formula  case  theory  remark  result
bare β-Ga2O3(010)  -  HSE06//r2SCAN+rVV10  the surface is metastable, as it has a lower form; a thin slab's edges, which may be those of its other face  VBM energy with respect to the vacuum level -7.19 eV; conduction-band minimum (CBM) referenced to vacuum -4.09 eV
bare Si0.5Ge0.5(100), with buckled dimers (p(2×2))  GeCl4 adsorbed, 1.22 nm² cell  transition-state theory on r2SCAN+rVV10  not checked against measurements; one random arrangement of the alloy  Ea(molecular desorption, 250 °C) in the Arrhenius rate law 0.36 eV; log10 of the frequency factor for molecular desorption in s⁻¹ at 250 °C 15.7; log10 k_des (k_des in s⁻¹) for desorption of the intact molecule at 150 °C 11.4; log10 k_des (k_des in s⁻¹) for desorption of the intact molecule at 250 °C 12.2; log10 k_des (k_des in s⁻¹) for desorption of the intact molecule at 350 °C 12.8; log10 k_des (k_des in s⁻¹) for desorption of the intact molecule at 450 °C 13.1